DFT results

[r²SCAN] Pd3Na8As (space group No. 160): width of the photon-energy range with indefinite permittivity = 0.00 eV, CIE 1976 a,b chroma = 1, lightness L* = 81, CIE a* = 0.00, b* (yellowness/blueness) = 1, minimum plasma energy over polarizations = 2.06 eV
[r2SCAN+rVV10] SnSr3Br4F4 (space group No. 99): volume = 21.4 Å³/atom
[HSE] InMgAgI6 (space group No. 146): calculated direct gap E_g^dir = 2.28 eV
[r²SCAN] PbSr2Si2 (space group No. 65): total solar absorptance of a smooth, flat surface = 51 %, plasmonic quality factor −ε_1/ε_2 at 350 nm = 0.00, reflectance (350 nm) = 46 %, visible light transmission (VLT) at 10 nm film thickness = 38 %, absolute reflectance anisotropy between polarizations at 350 nm = 24 points, ω_p,mid/ω_p,max (principal values) = 0.77